tungsten molybdenum carbide (WMoC2) (Pmm2) by PBE => electronic DOS in a window of about ±0.2 eV centered on the Fermi energy 0.186 states/eV per atom, mean magnitude of the group velocity on the Fermi surface 5.052 10⁵ m/s
silver zinc germanide (Ag3Zn3Ge2) (Pmm2), +2.4% biaxial strain in (001), no Poisson relaxation by PET-OMAD-S (machine-learned potential) => energy relative to the unstrained structure 10.11 meV/atom, mean in-plane normal stress in the tension-positive convention 3.906 GPa
LiKBrI (R3m), P = 1.5 GPa by PET-OMAD-S (machine-learned potential) => volume 28 A^3/atom
lead aluminum niobium oxide (Pb2AlNbO6) (P4/mmm), ε_biax = +1.2% in the (110) plane by PBEsol => energy relative to the unstrained structure 3.375 meV/atom, mean in-plane normal stress in the tension-positive convention 3.965 GPa